Calculations on ordered K0.5Li0.5BiO3 in R32, #155 with vdW-DF (remark: doubtful: the cell and its end members may not have kept one structure) yield an energy of mixing from LiBiO3 and KBiO3 in the R-3c structure of 68.55 meV/atom.